compound & symmetry & experiment & theory & remark & formation energy from the elements [eV per atom] \\
\hline
Eu$_{3}$La$_{4}$Pd$_{3}$ & P6$_{3}$mc & - & PBE+U & - & -0.5 \\
Cd$_{6}$SSe$_{5}$ & P3m1 & - & DFT (LDA) & - & -0.5 \\
MnZnO$_{2}$ & Pmc2$_{1}$ & - & SCAN & doubtful: it includes the strain energy of another functional's geometry & -1.7 \\
TiSiC$_{2}$ & P6$_{3}$mc & - & DFT-PBEsol & doubtful: it includes the strain energy of another functional's geometry & -0.1 \\
1T-SnS$_{2}$ & - & formation enthalpy = -153.6 kJ/mol (hexagonal, 298.15 K) & PBE+D3 & doubtful: it includes the strain energy of another functional's geometry & -0.5 \\
HgMn$_{2}$SSe$_{2}$ & Imm2 & - & MACE-MPA-0 (machine-learned potential) & - & -0.4 \\
Ga$_{2}$NI & P3m1 & - & DFT (LDA) & doubtful: it includes the strain energy of another functional's geometry & -0.1 \\
TaSTe & P-6m2 & - & DFT-r2SCAN & doubtful: it includes the strain energy of another functional's geometry & -0.7 \\